Calculated properties

r²SCAN run on Zn₂SiSe₄ (100) surface [I4̄2m, #121] finished: surface energy per unit area = 0.37 J m-2